DFT results

tetragonal MnGaGe in P4/nmm, no. 129, Co substitutional on Ge (CoGe), 1-in-8 replacement by HSE06 => density of states within about 0.4 eV of the Fermi energy 0.286 states/eV per atom, spin polarisation near the Fermi level -17.18 %, net spin magnetic moment per cell 27.59 μB, maximum site-projected spin moment 3.545 μB